Calculations on cubic Hf₃In (space group Pm-3n) (at 6 gigapascals) with r2SCAN meta-GGA yield a lowest optical-branch frequency at the BZ center (negative for an imaginary mode) of 85.87 1/cm.

With PET-MAD-S 1.6+D3(BJ) (machine-learned potential), we obtain for monoclinic Ba₂SrCaSe₄ (space group P2/m) a lowest optical-branch frequency at the BZ center (negative for an imaginary mode) of 62.00 1/cm, an average κ_L at 300 K of 4.661 W m⁻¹ K⁻¹ and an isotropic average of the lattice thermal conductivity tensor at 300 K in the absence of isotopic disorder of 4.741 W m⁻¹ K⁻¹.

Calculations on Cu6SnWS8 (space group F-43m) with B3LYP+SOC yield a theoretical E_g of 1.9 eV.

Calculations on tetragonal La₅YAu₄Ag₂ (space group I4mm) with PET-OMat-S (machine-learned potential) yield an average volume per atom of 27 A^3/atom.

With MACE-MPA-0 (machine-learned potential), we obtain for hexagonal Ti₂AlN (space group P6₃/mmc) an average volume per atom of 13 A^3/atom.

Calculations on orthorhombic Mg₂Pd₂Al (space group Immm) (uniaxial strain ε = +1.5% along [001]) with DFT-LDA yield a theoretical E_g of 0.0 eV.

Calculations on trigonal In₂HfN₃ (space group P-3m1) with DFT (PBEsol) (remark: doubtful: two programs disagree under PBEsol) yield an E_Hill of 193.1 GPa, a stiffness matrix element C11 of 260.9 GPa, a stiffness matrix element C12 of 62.22 GPa, a stiffness matrix element C13 of 25.60 GPa, a stiffness matrix element C33 of 241.2 GPa and an isotropic Poisson ratio (VRH) of 0.206.

Calculations on tetragonal MgScZr₂N (space group P4/mmm) with r2SCAN meta-GGA yield an intrinsic resistivity at 300 K of 25 μΩ·cm.

Calculations on tetragonal magnesium germanium nitride (MgGeN₂) (space group I-42d) with DFT (PBEsol) yield a lowest optical-branch frequency at the BZ center (negative for an imaginary mode) of 248.8 1/cm, a mean clamped-ion dielectric constant of 5.137, a long-wavelength refractive index n_∞ averaged over polarisation directions of 2.266 and a signed birefringence (n_ε − n_ω) of 0.087.

Calculations on CN6O (space group Pnma) (at 8 GPa) with HSE06+D3(BJ) yield a theoretical E_g of 4.6 eV.

With mBEEF, we obtain for trigonal Mg₂CdO₃ (space group P-3m1) ((10-10) plane strained biaxially by +1.6%) a ΔE vs. the undeformed cell of 5.010 meV atom⁻¹ and a mean in-plane normal stress in the tension-positive convention of 4.901 GPa.

In experiments on HfNCl (R-3m), the band gap is 3.5 eV (β, indirect, approximate). Calculations on beta-hafnium nitride chloride with HISS+SOC yield a theoretical E_g of 3.8 eV.

Calculations on orthorhombic CaPtPb₂O₆ (space group Cmmm) with DFT (PBEsol) (remark: without LO-TO splitting) yield a highest optical phonon frequency at Γ of 598 1/cm.

With HSE06 hybrid DFT, we obtain for rhombohedral Ta₂Nb₃V (space group R-3m) a theoretical E_g of 0.0 eV.

With MACE-MPA-0 (machine-learned potential), we obtain for orthorhombic NbAu₅ (space group Cmmm) (uniaxial strain ε = -2.4% along [001]) (remark: doubtful: it relaxed to a cell whose proportions differ from the given one's by over 8%) a ΔE vs. the undeformed cell of 1.834 meV atom⁻¹ and a uniaxial tensile stress (negative in compression) of -1.295 GPa.

Calculations on cubic Rb₃RhH₆ (space group Fm-3m) (uniaxial strain ε = -1.6% along [110]) with DFT (PBEsol) yield a static dielectric constant ε_0 of 8.